{"compound": "MgAu₂Al", "space_group": "Fm3̄m", "method": "r2SCAN", "mean Bader charge (Mg) [e]": 1.65, "mean Bader charge (Au) [e]": -1.62, "mean Bader charge (Al) [e]": 1.60}
{"compound": "TiFe3Si2", "space_group": "P-3m1", "method": "r2SCAN", "mean Bader charge (Ti) [e]": 1.35, "mean Bader charge (Fe) [e]": -0.54, "mean Bader charge (Si) [e]": 0.14}
{"compound": "double perovskite Ba₂MgMoO₆", "method": "r2SCAN", "mean Bader charge (Ba) [e]": 1.60, "mean Bader charge (Mg) [e]": 1.77, "mean Bader charge (Mo) [e]": 2.84, "mean Bader charge (O) [e]": -1.30}
{"compound": "Na₃Bi(BO₃)(PO₄)", "space_group": "P2₁/m", "method": "r2SCAN", "mean Bader charge (Na) [e]": 0.89, "mean Bader charge (Bi) [e]": 2.00, "mean Bader charge (B) [e]": 2.39, "mean Bader charge (P) [e]": 3.85, "mean Bader charge (O) [e]": -1.56}
{"compound": "spinel Cu2GeO4", "space_group": "I41/amd", "method": "r2SCAN", "mean Bader charge (Cu) [e]": 1.22, "mean Bader charge (Ge) [e]": 2.45, "mean Bader charge (O) [e]": -1.22}
{"compound": "AgVF₆", "space_group": "C2/m", "method": "r2SCAN", "mean Bader charge (Ag) [e]": 0.96, "mean Bader charge (V) [e]": 2.61, "mean Bader charge (F) [e]": -0.60}
{"compound": "MgAl₂Ge₂", "space_group": "P3̄m1", "method": "r2SCAN", "mean Bader charge (Mg) [e]": 1.62, "mean Bader charge (Al) [e]": 1.81, "mean Bader charge (Ge) [e]": -2.62}
{"compound": "YAg₆Ge₂", "space_group": "P4/mmm", "method": "r2SCAN", "mean Bader charge (Y) [e]": 1.73, "mean Bader charge (Ag) [e]": -0.08, "mean Bader charge (Ge) [e]": -0.62}
{"compound": "V₄CP₂", "space_group": "P6̄2m", "method": "r2SCAN", "mean Bader charge (V) [e]": 1.18, "mean Bader charge (C) [e]": -1.82, "mean Bader charge (P) [e]": -1.44}
{"compound": "AlSb₂S₄Br", "space_group": "C2/m", "method": "r2SCAN+rVV10", "mean Bader charge (Al) [e]": 2.35, "mean Bader charge (Sb) [e]": 1.32, "mean Bader charge (S) [e]": -1.10, "mean Bader charge (Br) [e]": -0.60}
{"compound": "Rb2CaYbSb2", "space_group": "P-4m2", "method": "r2SCAN+rVV10", "mean Bader charge (Rb) [e]": 0.73, "mean Bader charge (Ca) [e]": 1.36, "mean Bader charge (Yb) [e]": 1.26, "mean Bader charge (Sb) [e]": -2.04}
{"compound": "ErPdSn", "space_group": "P-62m", "method": "r2SCAN", "mean Bader charge (Er) [e]": 1.61, "mean Bader charge (Pd) [e]": -1.33, "mean Bader charge (Sn) [e]": -0.28}
{"compound": "KDySiSe₄", "space_group": "P2₁", "method": "r2SCAN+rVV10", "mean Bader charge (K) [e]": 0.84, "mean Bader charge (Dy) [e]": 1.91, "mean Bader charge (Si) [e]": 2.27, "mean Bader charge (Se) [e]": -1.25}
{"compound": "Zr₂Zn₁₆Al", "space_group": "R3m", "method": "r2SCAN", "mean Bader charge (Zr) [e]": 1.43, "mean Bader charge (Zn) [e]": -0.22, "mean Bader charge (Al) [e]": 0.60}
{"compound": "Ba₂Pd₄Si₃", "space_group": "Cmce", "method": "r2SCAN", "mean Bader charge (Ba) [e]": 1.19, "mean Bader charge (Pd) [e]": -0.64, "mean Bader charge (Si) [e]": 0.07}
{"compound": "GaCrTe3", "space_group": "P21/m", "method": "r2SCAN+rVV10", "mean Bader charge (Ga) [e]": 0.69, "mean Bader charge (Cr) [e]": 1.03, "mean Bader charge (Te) [e]": -0.57}
{"compound": "Rb₂PbF₄", "space_group": "Pbam", "method": "r2SCAN", "mean Bader charge (Rb) [e]": 0.90, "mean Bader charge (Pb) [e]": 1.56, "mean Bader charge (F) [e]": -0.84}
{"compound": "Ag2Au8Al3", "space_group": "Cmmm", "method": "r2SCAN", "mean Bader charge (Ag) [e]": 0.19, "mean Bader charge (Au) [e]": -0.82, "mean Bader charge (Al) [e]": 2.06}
{"compound": "BaPd₂P₃", "space_group": "P2₁/c", "method": "r2SCAN", "mean Bader charge (Ba) [e]": 1.44, "mean Bader charge (Pd) [e]": -0.22, "mean Bader charge (P) [e]": -0.34}
{"compound": "Ca2Ag4Al3", "space_group": "Cmce", "method": "r2SCAN", "mean Bader charge (Ca) [e]": 1.38, "mean Bader charge (Ag) [e]": -1.23, "mean Bader charge (Al) [e]": 0.72}
{"compound": "FeIr₅Al₆", "space_group": "Cmmm", "method": "r2SCAN", "mean Bader charge (Fe) [e]": -1.01, "mean Bader charge (Ir) [e]": -2.50, "mean Bader charge (Al) [e]": 2.26}
{"compound": "ordered CuSe₀.₂₅S₀.₇₅", "space_group": "Pmn2₁", "method": "r2SCAN", "mean Bader charge (Cu) [e]": 0.62, "mean Bader charge (Se) [e]": -0.45, "mean Bader charge (S) [e]": -0.67}
{"compound": "Cs₂PS₄", "space_group": "P2₁/m", "method": "r2SCAN+rVV10", "mean Bader charge (Cs) [e]": 0.83, "mean Bader charge (P) [e]": 1.73, "mean Bader charge (S) [e]": -0.85}
{"compound": "TaNb₂Mn₈Al", "space_group": "P3m1", "method": "r2SCAN", "mean Bader charge (Ta) [e]": 0.60, "mean Bader charge (Nb) [e]": 0.66, "mean Bader charge (Mn) [e]": -0.33, "mean Bader charge (Al) [e]": 0.69}
{"compound": "tetragonal sodium alanate", "method": "r2SCAN", "mean Bader charge (Na) [e]": 0.87, "mean Bader charge (Al) [e]": 2.30, "mean Bader charge (H) [e]": -0.79}
{"compound": "Ca₂RhAl", "space_group": "R3m", "method": "r2SCAN+rVV10", "mean Bader charge (Ca) [e]": 1.06, "mean Bader charge (Rh) [e]": -3.22, "mean Bader charge (Al) [e]": 1.10}
{"compound": "Sm2AlGe6", "space_group": "C2/m", "method": "r2SCAN", "mean Bader charge (Sm) [e]": 1.48, "mean Bader charge (Al) [e]": 1.69, "mean Bader charge (Ge) [e]": -0.77}
{"compound": "FeCo₁₅Ni₄", "space_group": "P4/mmm", "method": "r2SCAN", "mean Bader charge (Fe) [e]": 0.27, "mean Bader charge (Co) [e]": 0.04, "mean Bader charge (Ni) [e]": -0.23}
{"compound": "Ba₄PdN", "space_group": "C2/m", "method": "r2SCAN+rVV10", "mean Bader charge (Ba) [e]": 0.84, "mean Bader charge (Pd) [e]": -1.53, "mean Bader charge (N) [e]": -1.84}
{"compound": "LiSr₂(CN₂)I₃", "space_group": "Fd3̄m", "method": "r2SCAN", "mean Bader charge (Li) [e]": 0.90, "mean Bader charge (Sr) [e]": 1.61, "mean Bader charge (C) [e]": 1.73, "mean Bader charge (N) [e]": -1.68, "mean Bader charge (I) [e]": -0.83}
{"compound": "Ba₂In₆Sn₃", "space_group": "P6̄2m", "method": "r2SCAN", "mean Bader charge (Ba) [e]": 1.25, "mean Bader charge (In) [e]": -0.06, "mean Bader charge (Sn) [e]": -0.72}
{"compound": "MgCoPd₆", "space_group": "P4/mmm", "method": "r2SCAN", "mean Bader charge (Mg) [e]": 1.62, "mean Bader charge (Co) [e]": 0.60, "mean Bader charge (Pd) [e]": -0.37}